Simulation summary

the monoclinic AlFePa (310) surface (No. 12) (non-spin-polarized) was studied in r2SCAN, where its vacuum work function equals 3.82 eV.

Within DD-RSH-CAM, as a correction to r2SCAN+rVV10, the (10-14) surface of NaSmSe2 (R-3m) (remark: about 1.7 eV less on a face of like energy; 4f levels left out) is found to have an IP (DD-RSH-CAM) of 5.79 eV and a DD-RSH-CAM electron affinity of 2.79 eV.

Within HSEsol, triclinic SnHf3O8 (No. 1) is found to have a formation energy of -3.21 eV/atom.

Within r2SCAN, for its lowest face, ErMgNi (Cmcm) is found to have a surface formation energy per unit area of 0.84 J/m² and a WF of 3.54 eV.

the rhombohedral ZrCaN2 (10-14) surface (No. 166) was studied in r2SCAN, where its electron affinity χ from a semilocal functional equals 2.64 eV and its depth of the valence band maximum below the vacuum level in semilocal DFT equals 3.47 eV.

The (11-1) surface of LuMnSn2 (P21/m) was studied in r2SCAN, where its r2SCAN molecular adsorption energy of H2O equals -0.96 eV.

tetragonal HgLiPS4 (No. 82) was studied in HSE06, where its computed smallest direct band-gap energy E_g,dir equals 3.65 eV.

1T-Nb2CS2 (No. 164) was studied in vdW-DF-cx, where its computed energy gap equals 0.00 eV. Measurements on Nb2CS2 (MXene) find a band gap of 0 eV (a metal, no gap).

Within r2SCAN+rVV10, trigonal SnAlSrH (No. 156) is found to have a volume per atom of 22.1 Å^3/atom.

Within r2SCAN, orthorhombic BaZnC2N4 (No. 61) (anion: N) is found to have a reaction energy for hydrolysis to NH3 of -0.71 eV per H₂O.

rhombohedral aluminum carbide was studied in derived from a search for surface states (r2SCAN), where its semilocal E_g(surface)/E_g(bulk) equals 94 %.

Within r2SCAN, Cl_i in rhombohedral MoHf3C4 (No. 166) is found to have a ΔM_tot of the cell on adding one Cl atom of 0.00 Bohr magnetons.